Formula  Functional  Coherence fraction κC/(κP + κC) at 300 K from r2SCAN BTE calculations [%]  max-to-min anisotropy ratio of the phonon thermal conductivity at 300 K from r²SCAN BTE calculations  Lowest directional κL at 300 K (r2SCAN, phonon BTE) [W m-1 K-1]  Mean ratio of phonon line width to phonon frequency at 300 K (DFT-BTE, r2SCAN) [%]  Average lattice thermal conductivity at 300 K (r2SCAN+rVV10) [W m-1 K-1]
ilmenite NaSbO₃  Boltzmann equation in r²SCAN+rVV10  2.07  3.80  3.35  1.29  9.6